DFT results

| Crystal | System | Method | Remark | Bonded O–Si distance [Å] | Surface–adsorbate O–Al bond length [Å] |
|---|---|---|---|---|---|
| α-cristobalite SiO2(101) surface with 4.9 single silanol groups per nm² | surface O atom (bonded to Si, and to Al of the adsorbate; 0.3 Å below the adsorbate-free surface's top heavy atom) beside the adsorbed product of the step O-AlMeCl* + O3 → O-AlCl(CH2-OOOH)* (earlier: AlMe2Cl monomer binds at O-H and loses Me as CH4), adsorbed at an areal density of 0.61/nm² | r2SCAN+rVV10 | the product may have lower forms | 1.60 | 1.73 |